Computed values

SiOCH, modeled as methylated amorphous SiO2 with 2.8 Si-CH3 and 1.4 OH per nm², reaction O-H* + Ru(EtCp)2 → O-Ru(EtCp)* + EtCpH (Ru(EtCp)2 = bis(ethylcyclopentadienyl)ruthenium) at a full inhibitor layer of (tert-butyl)(dimethylamino)dimethylsilane (bound by SiMe2(tBu)(NMe2) + H* → SiC6H15* + C2H7N; 0.7 per nm²), supercell area of 1.45 nm² | HSE06-D3(BJ)//r2SCAN+rVV10 (remark: not checked against measurements; one patch of a glass that a learned potential made; the slab may have a lower form) | transition-state energy (relative to the separated reactants): 1.89 eV | activation barrier (from the adsorbed state): 2.81 eV | shift of the transition-state energy by the inhibitor (inhibited less uninhibited surface, each at its best site): 0.65 eV | reaction energy (from the separated reactants to the adsorbed products): 1.17 eV | reaction energy (from the separated reactants to the separated products): 2.46 eV
InGaZnO4 quenched into the amorphous state at 270 K ps⁻¹, O atom (neighbours Ga at 1.87 Å (which has 4 O), Ga at 2.04 Å (5 O), Zn at 2.24 Å (5 O), In at 2.25 Å (6 O), Zn at 2.48 Å (3 O); 3.72 Å from the defect) at an O vacancy (charge 0; the missing O was bonded to 1 In and 2 Zn; nearest metals Zn at 1.4 Å, In at 1.7 Å, Zn at 1.8 Å, In at 3.2 Å and Zn at 3.5 Å) | LAK ΔSCF on r2SCAN geometries (remark: not checked against measurements; a learned potential made the glass; the structure isn't a minimum in HSE06) | core-level O 1s binding-energy shift (relative to its element's mean in the defect-free film): 0.36 eV
N vacancy with added 2 H near the interface of Si3N4 on Si(001), located in Si, interface 1 at a distance of 0.1 Å | r²SCAN (remark: one site in one model; not checked against measurements) | passivation reaction energy (negative if exothermic) exchanging atoms with H2 molecules (Fermi level at mid-gap of Si): -1.56 eV
hydrogen-terminated Si(110) surface, band of the Si-H stretch of SiH bonded to Ge and two Si (2 modes per cell) at the reacting site before the step H* + H* → H2(g) (at two bonded surface atoms (Si-H and Ge-H)), simulation cell of 1.3 nm² | r2SCAN+rVV10 | harmonic wavenumber (intensity-weighted mean): 2152 cm-1 | anharmonic wavenumber (Morse estimate): 2072 cm-1 | harmonic wavenumber with D in place of H: 1547 cm-1
GaSb (F-43m), slip by 1/2[1-10] on (111), in the shuffle set, with 10×10²⁰ free electrons per cm³ | r²SCAN (remark: not checked against measurements) | unstable stacking fault energy (relaxed only along the normal): 774 mJ/m² | fraction of the slip at the energy's maximum (relaxed only along the normal): 0.5 | greatest restoring stress (relaxed only along the normal): 5.70 GPa
monoclinic HfO2, substitutional Sr on the Hf site (Sr_Hf), spin magnetic moments of 1 and 0 μB in charge states -1 and -2, respectively | DD-r2SCAN (remark: one charge is never the lowest (negative U); such values missed their lab check) | vertical emission energy if radiative (electron capture at charge -1): 3.33 eV
HI* + O* → OH* + I* on Ru(0001) | rev-vdW-DF2 (remark: not checked against measurements) | reaction energy (each species adsorbed separately): -1.69 eV
Hacac on Ir(111), Hacac: acetylacetone (enol) | detailed balance with unit sticking on optB88-vdW//rev-vdW-DF2 (remark: the same calculation in rev-vdW-DF2 missed its lab check on binding energies) | log10 of the desorption rate constant in s⁻¹ (200 °C): 4.1 | log10 of the desorption rate constant in s⁻¹ (300 °C): 6.7 | log10 of the desorption rate constant in s⁻¹ (400 °C): 8.5
initially bare anatase TiO2(101), after adsorbing 1.7 HBr per nm², removal of one surface atom as H2O(g), 1.16 nm² cell | RPBE//r2SCAN+rVV10 (remark: not checked against measurements; an upper bound) | removal energy (at the easiest site found, with any ligands taken from the surface): 1.21 eV
a shorted capacitor of tetragonal (P4mm) PbTiO3 (001) between SrO-ended SrRuO3(001) electrodes, 13 cation planes thick, ending in TiO2, cubic perovskite SrRuO3 strained to fit the film, abrupt single-domain model, polarity named as it started | RPBE on r2SCAN+rVV10 geometries (remark: the same calculation in HSE06 missed its lab check; the film lost most of its polarization as it relaxed; sensitive to spin) | electron barrier (interface that the polarization points away from): 0.81 eV | electron barrier (interface that the polarization points toward): 0.33 eV | hole barrier (interface that the polarization points away from): 0.79 eV | hole barrier (interface that the polarization points toward): 1.28 eV
slab model of the monoclinic ZrO2 (-101) surface (P21/c, free-standing, 8 cation layers), 3 O replaced by NH on each surface per 35 Å² cell | LDA on r2SCAN+rVV10 geometries (remark: not checked against measurements) | surface energy (mean of both faces, relative to the crystal and free NH3 and H2O at 0 K): 2.78 J/m2 | energy relative to the bulk monoclinic (P21/c) phase and free NH3 and H2O at 0 K: 768.2 meV per cation | energy change from the bare film (per O replaced by NH, taking up NH3 and giving off H2O, negative if favorable): 0.932 eV
beta-Ga2O3 (#12), substitutional Al on the Ga site (Al_Ga), tetrahedrally coordinated Ga site, neutral charge state, defect density 1×10^20 cm^-3, orientational average | r2SCAN + T-matrix and Boltzmann transport (remark: this method missed its lab check; probably a little high, from the phonon mesh) | reduction of the lattice thermal conductivity at 300 K: 4.6 % | added thermal resistivity at 300 K: 2.6 m K/kW
heavily Cd-doped GaN (P6₃mc) at a doping level of 6.1×10²⁰ cm⁻³ (1.39% of Ga replaced), neutral dopants in a periodic supercell, undoped r2SCAN lattice parameters, without SOC | TASK on r2SCAN geometries (remark: not checked against measurements; its carriers are neither clearly free nor bound; the valence band edge is ill-defined) | computed mean energy of the minority-spin impurity band in the gap (above the valence band edge): 0.07 eV | computed bottom of the minority-spin impurity band in the gap (above the valence band edge): 0.00 eV | computed top of the minority-spin impurity band in the gap (above the valence band edge): 0.15 eV | filling of the minority-spin impurity band in the gap: 42 % | share on Cd of the minority-spin impurity band in the gap: 8 % | share on Cd's neighbors of the minority-spin impurity band in the gap: 31 %
bare Mo(110), reaction Mo(C6H6)2 → C12H11Mo* + H* (by C-H scission) at a full inhibitor layer of aniline (bound by aniline → C6H6N* + ½ H2; 2.6 per nm²), less one molecule per cell,, 1.54 nm² cell | r2SCAN+rVV10 | Bader charge of the reacting Mo atom at the transition state: 0.24 e | Bader charge of the reacting C atom at the transition state: -0.41 e | Bader charge of the reacting H atom at the transition state: -0.13 e
anatase polymorph of TiO2 doped substitutionally with 1 In (for Ti) and interstitially with 1 Li per 8 formula units, most stable configuration found, fully relaxed cell, Cm symmetry, parent anatase axes a ≤ b | GGA-PBEsol (remark: the same calculation in PBEsol on the r2SCAN+rVV10 structure missed its lab check) | optical permittivity along a: 6.25 | optical permittivity along b: 6.21 | optical permittivity along c: 5.82
RuSi (#221), unsupported Ø 0.57 nm nanowire with [100] axial orientation, made, modeled as a periodic Ru3Si3 cell of 6 atoms | PBEsol on rescaled r2SCAN geometries | density of states at the Fermi level: 0.539 states/(eV atom)